{"formula": "F-covered AlN(0001) (3 F per 4 topmost Al)", "case": "surface Al atom (bonded to 3 N, and to N of the adsorbate; 1.8 Å below the adsorbate-free surface's top heavy atom) beside intact adsorbed NH3, coverage 1.00 per nm²", "xc": "r²SCAN ΔSCF on r²SCAN+rVV10 geometries", "remark": "its lab check passed, but had no case like this; the slab has an unscreened polarization field; a bond of the surface opens", "final-state (screening) part of the Al 2p3/2 shift (relative to the substrate's own line) [eV]": 0.26}